formula  space group  system  functional  remark  result
(100) intermetallic Co₃Pd surface  #139  thickness t = 3.6 Å  LDA+SOC  -  WF 5.1 eV
Mg7AgSi4  Cm  middle pair  HSEsol  doubtful: it includes the strain energy of another functional's geometry  E_int of the pair (< 0 for attraction) 0.649 eV